First-principles data

Q: What does r2SCAN meta-GGA give for a neutral Si antisite on the Cu site (site 4 of 4) in Cu6InSi in Pmm2 (32-atom cell, from the pure elements)?
A: The formation energy is 0.62 eV.

Task: estimate the r2SCAN meta-GGA result for FePd4Co2Pt2 in C2/m (remark: doubtful: it includes the strain energy of another functional's geometry).
Answer: energy of mixing from FePd4Pt4 and FePd4Co4 in the C2/m structure -11.97 meV/atom

Task: estimate the MEAM (force field) result for the (11-20) surface of FeCo4Ni2 in R3m (6.1 Å film).
Answer: surface energy 2.10 J/m2

Q: What does HSE06 hybrid DFT give for the (11-20) surface of AcTlSe2 in R-3m (13.5 Å film)?
A: The theoretical smallest direct gap is 2.320 eV.

Q: What does HSE06 hybrid DFT give for Si-site Ge (site 2 of 2) in 4H-SiC (1 in 16)?
A: The theoretical widest gap near the Fermi level is 3.126 eV and the theoretical gap between filled and empty levels is 3.126 eV.
Experiment gives undoped SiC (4H, P63mc) a band gap of 3.2 eV (300 K).

Q: What does DFT (PBEsol) give for the (100) surface of VCoNi2Si5 in Imm2 (3.8 Å film)?
A: The density of states within about 0.2 eV of the Fermi level is 0.643 states/eV per atom.

Task: estimate the r²SCAN+rVV10 result for P-site Si in CoPSe in Pca2_1 (1 in 8).
Answer: substitution energy 1.38 eV

Q: What does DFT-LDA give for NbSn2 in I4/mcm?
A: The theoretical band gap is 0.00 eV.
In experiments on NbSn2 (Fddd), the band gap is 0 eV (a metal, no gap).

Q: What does SevenNet-0 (machine-learned potential) give for Zr-site Al (site 2 of 2) in Zr2Ta2WC5 in Cm (1 in 6)?
A: The substitution energy is 2.45 eV.

Task: estimate the r2SCAN meta-GGA result for RuNi2Al3 in P-3m1.
Answer: lattice constant a 4.106 Å and lattice constant c 5.052 Å

Q: What does DFT (PBEsol) give for Si-site Ru in B20 FeSi (1 in 16) (remark: doubtful)?
A: The substitution energy is 2.62 eV.

Task: estimate the DFT (PBEsol) result for the (001) surface of pyrite-type GeN2 (7.0 Å film).
Answer: ionization energy 4.93 eV

Q: What does HSE06 hybrid DFT give for the (11-20) surface of MnPtGe in P-6m2 (6.4 Å film) (remark: doubtful: it includes the strain energy of another functional's geometry)?
A: The surface energy is 1.21 J/m2.

Q: What does DD-r²SCANH give for Cu2ZnSiSe4 in Pmn2_1?
A: The theoretical widest gap near the Fermi level is 1.742 eV and the theoretical gap between filled and empty levels is 1.742 eV.
Experiment gives it a band gap of 2.2 eV (wurtz-stannite, indirect, E parallel to c, extrapolated to 0 K).

Task: estimate the DFT (PBEsol) result for CdGa2Se2Te2 in P1.
Answer: formation energy -0.45 eV/atom

Task: estimate the MACE-MPA-0 (machine-learned potential) result for O-site N (next to 2 In and 1 Ir) in IrInO4 in P2_1/c (1 in 16).
Answer: substitution energy 3.82 eV

Task: estimate the OFR2 result for the (110) surface of AuAgIn in I4mm (4.5 Å film) (remark: doubtful).
Answer: density of states within about 0.2 eV of the Fermi level 0.580 states/eV per atom

Q: What does mBEEF give for the (100) surface of BaYNO in Pca2_1 (7.1 Å film)?
A: The ionization energy is 2.78 eV.

Task: estimate the rVV10 result for Cu3AlTe4 in P-43m.
Answer: density of states within about 0.4 eV of the Fermi level 0.504 states/eV per atom

Task: estimate the SevenNet-0 (machine-learned potential) result for Ir substituting for Cr in C40 CrSi2 in P6222 (1 in 9).
Answer: substitution energy 0.72 eV

Task: estimate the BEEF-vdW result for a thin (110)-oriented layer of Ca2Sn2AsP (about 12 Å thick).
Answer: theoretical band gap 0.00 eV

Task: estimate the OFR2 result for the (0001) surface of Pt3In in P6_3/mmc (11.5 Å film).
Answer: work function 5.04 eV

Task: estimate the rVV10 result for TaMo2S3Se3 in Cm.
Answer: density of states within about 0.2 eV of the Fermi level 0.380 states/eV per atom

Q: What does BEEF-vdW give for a neutral Bi antisite on the Te site (site 2 of 2) in Sc8Bi3AsTe4 in R-3m (32-atom cell, from the pure elements) (remark: doubtful: it includes the strain energy of another functional's geometry)?
A: The formation energy is 1.00 eV.

Task: estimate the MS-PBEl result for a neutral La antisite on the Y site in La2YLuO6 in P2_1/c (40-atom cell).
Answer: theoretical widest gap near the Fermi level 4.545 eV and theoretical gap between filled and empty levels 4.545 eV

Q: What does r2SCAN meta-GGA give for the (010) surface of InAlN2 in Pna2_1 (6.6 Å film)?
A: The electron affinity is 4.03 eV.

Q: What does r2SCAN meta-GGA give for a neutral In antisite on the Ga site (next to 3 As and 1 P) in In2GaPAs2 in Pm (24-atom cell, from the pure elements)?
A: The formation energy is 0.04 eV.

Q: What does DFT (PBEsol) give for Al substituting for Ge (site 1 of 2) in Ba4Ge2O in P21/m (1 in 8)?
A: The density of states within about 0.4 eV of the Fermi level is 0.470 states/eV per atom.

Task: estimate the HISS result for HfVSe3Te in Cm.
Answer: net magnetic moment 0.26 μB/atom

Task: estimate the BEEF-vdW result for the (001) surface of ScGe2 in Cmcm (5.7 Å film).
Answer: work function 4.07 eV

Task: estimate the WC result for TaNbC in P3m1 (remark: doubtful: it includes the strain energy of another functional's geometry).
Answer: formation energy -0.61 eV/atom

Q: What does r²SCAN+rVV10 give for Sc2Cu2Bi in P4/mbm?
A: The density of states within about 0.4 eV of the Fermi level is 0.494 states/eV per atom.